DFT results

[r²SCAN] Ta₂Ni₂Au (P4/mbm, no. 127): bulk modulus B = 231 GPa